DFT results

Mo(110), with half a layer of O in threefold hollows (2×1), surface Mo atom (bonded to O and 10 Mo, and to O of the adsorbate; 1.1 Å below the adsorbate-free surface's top heavy atom; one of 3 alike) beside intact adsorbed RuO4, coverage 0.89 per nm² by PBEsol ΔSCF on r²SCAN+rVV10 geometries (remark: its lab check passed, but had no case like this; partly dissociated, with a bond stretched by over 18%; at best metastable, as a reacted form is lower; a bond of the surface opens) -> core-level Mo 3d5/2 binding energy (from the Fermi level, calibrated to one measured line) 228.18 eV, core-level Mo 3d5/2 binding-energy shift (relative to the substrate's own line) 0.29 eV